Simulation summary

When orthorhombic PdPtTa2 in Cmmm, #65 is calculated with DFT-PBEsol, the lowest optical-branch frequency at the BZ center (negative for an imaginary mode) is 64.75 1/cm.
When rhombohedral As2Ba4BrH in R-3m, #166 (ε_biax = +3% in the (0001) plane, all other strains zero) is calculated with DFT-r2SCAN, the lowest optical-branch frequency at the BZ center (negative for an imaginary mode) is 27.89 1/cm, the direction-averaged optical dielectric constant is 5.587 and the direction-averaged n(0) is 2.364.
We ran SevenNet-0 (machine-learned potential) on Bi4Al3GaO12 in P-1 and found that its lowest optical-branch frequency at the BZ center (negative for an imaginary mode) is 17.01 1/cm.
When orthorhombic Au3Fe in Pmmn, #59 is calculated with DFT-r2SCAN, the lowest optical-branch frequency at the BZ center (negative for an imaginary mode) is 36.13 1/cm.
We ran DFT-HSE06 on trigonal As2Ga6N3P in P31m, #157 and found that its lowest optical-branch frequency at the BZ center (negative for an imaginary mode) is 82.83 1/cm.
When orthorhombic Co3NiV2 in Cmmm, #65 (P = 10 GPa) is calculated with PET-OMat-S (machine-learned potential), the lowest optical-branch frequency at the BZ center (negative for an imaginary mode) is 150.6 1/cm.
When cubic AgAuNi2 in Fm-3m, #225 is calculated with MACE-MPA-0 (machine-learned potential), the lowest optical-branch frequency at the BZ center (negative for an imaginary mode) is 115.0 1/cm.
When tetragonal Ge2Ir in I4/mcm, #140 is calculated with DFT-PBEsol, the lowest optical-branch frequency at the BZ center (negative for an imaginary mode) is 76.05 1/cm.
We ran DFT-HSE06 on rhombohedral AlNb3SnW3 in R3, #146 and found that its lowest optical-branch frequency at the BZ center (negative for an imaginary mode) is 82.71 1/cm.
We ran MACE-MPA-0 (machine-learned potential) on Ga4Al3P4As3 in R3m and found that its lowest optical-branch frequency at the BZ center (negative for an imaginary mode) is 39.44 1/cm.
We ran DFT-r2SCAN on Ba2CaPbTe4 in P2/m and found that its lowest optical-branch frequency at the BZ center (negative for an imaginary mode) is 38.23 1/cm, its direction-averaged optical dielectric constant is 7.066 and its direction-averaged n(0) is 2.658.
When Al4P3Sb in Amm2 (-2.4% uniaxial strain along [100]) is calculated with DFT-r2SCAN, the lowest optical-branch frequency at the BZ center (negative for an imaginary mode) is 65.44 1/cm, the directionally averaged lattice thermal conductivity κ_L at 300 K is 38.06 W m⁻¹ K⁻¹ and the isotopically pure lattice thermal conductivity κ_pure at 300 K, averaged over x, y and z is 38.67 W m⁻¹ K⁻¹.
We ran DFT-PBEsol on Pb2CuAuO4 in P4/mmm (on the lattice of Ba2CuAuO4) and found that its lowest optical-branch frequency at the BZ center (negative for an imaginary mode) is -82.41 1/cm.
When monoclinic CGeSn4 in Cm, #8 is calculated with DFT-PBEsol, the lowest optical-branch frequency at the BZ center (negative for an imaginary mode) is 30.12 1/cm.
We ran DFT-PBEsol on orthorhombic BaCdO2 in Pnma, #62 (in the SrCdO2 lattice) and found that its lowest optical-branch frequency at the BZ center (negative for an imaginary mode) is 63.89 1/cm, its direction-averaged optical dielectric constant is 5.299 and its direction-averaged n(0) is 2.302.
When rutile germanium oxide (+4.5% shear deformation between [001] and [100]) is calculated with rigid-ion Morse (force field), the lowest optical-branch frequency at the BZ center (negative for an imaginary mode) is 207.2 1/cm.